First-principles data

## Al₃In₂As₃P₂ [Imm2, no. 44]
GGA-PBE results
remark: doubtful: it includes the strain energy of another functional's geometry
mixing enthalpy with respect to Imm2 In₂Al₃P₅ and Imm2 In₂Al₃As₅: 3.671 meV/atom